Computed values

Compound & Space group & Case & Method & Density of states within about 0.4 eV of the Fermi level [states/eV per atom] \\
\hline
monoclinic Ca8 Mg4 Sr1 & C2/m & tantalum dopant on a calcium site (Ta$_\text{Ca}$) (14-fold site), 1 in 16 & DFT-HSE06 & 0.854 \\